First-principles data

formula, symmetry, case, functional, remark, result
ordered Mg0.5Zn0.5Te, #115, Al_Zn defect, HSE06 hybrid DFT, -, transition level ε(-/+) measured from the VBM 2.40 eV; transition level ε(-/+) measured down from the CBM 0.14 eV
K8At5Br3, #166, Br_i defect, r2SCAN+rVV10 with HSE06 band edges, -, transition level ε(0/+) measured from the VBM 1.46 eV; transition level ε(0/+) measured down from the CBM 2.56 eV; transition level ε(-/0) measured from the VBM 1.91 eV; transition level ε(-/0) measured down from the CBM 2.11 eV
ordered Hf0.5Zr0.5O2, #7, "Va_Hf-H_i pair, an ordered alloy", r2SCAN meta-GGA, v_Hf–H_i(-5) may not be converged, transition level ε(5-/3-) measured from the VBM 4.23 eV
BaZr2F10, #15, "Va_F defect, site 8f at 0.15 0.21 0.07", DD-RSH-CAM, -, transition level ε(0/+) measured from the VBM 10.41 eV; transition level ε(0/+) measured down from the CBM 1.86 eV; transition level ε(-/0) measured from the VBM 10.58 eV; transition level ε(-/0) measured down from the CBM 1.69 eV
BN, F-43m, interstitial H, r2SCAN meta-GGA, -, transition level ε(0/+) measured from the VBM 3.25 eV; transition level ε(-/0) measured from the VBM 3.43 eV
C3H12NNaO8P2, P-1, "F on O's site, site 2i at 0.36 0.3 0.97", DD-RSH-CAM, -, transition level ε(-/+) measured from the VBM 5.26 eV; transition level ε(-/+) measured down from the CBM 4.10 eV
bismuth telluride, #12, H_i defect, r2SCAN+rVV10 with HSE06 band edges, -, transition level ε(0/+) measured from the VBM 0.54 eV; transition level ε(0/+) measured down from the CBM 0.00 eV
CaFe2O4-type strontium indate, -, "Va_In defect, site 4c at 0.07 0.25 0.39", r2SCAN with HSE06 band edges, further charges may be stable, transition level ε(3-/2-) measured from the VBM 2.16 eV; transition level ε(3-/2-) measured down from the CBM 1.31 eV
carbon, #227, Si_C-Va_C pair, r2SCAN meta-GGA, -, transition level ε(0/+) measured from the VBM -0.03 eV; transition level ε(-/0) measured from the VBM 1.06 eV; transition level ε(2-/-) measured from the VBM 1.90 eV
ordered Sb2Se0.75S2.25, #2, "F_S defect, site 2i at 0.06 0.06 0.38", HSE06 hybrid DFT, further charges may be stable, transition level ε(-/+) measured from the VBM 1.33 eV; transition level ε(-/+) measured down from the CBM 0.35 eV
CsTaB2O6, Pmn21, W on Ta's site, HSE06 hybrid DFT, -, transition level ε(0/+) measured from the VBM 3.77 eV; transition level ε(0/+) measured down from the CBM 1.16 eV; transition level ε(-/0) measured from the VBM 4.10 eV; transition level ε(-/0) measured down from the CBM 0.83 eV
YAgTe2, #113, Mg_Y defect, HSE06 hybrid DFT, -, transition level ε(-/0) measured from the VBM 0.02 eV; transition level ε(-/0) measured down from the CBM 1.43 eV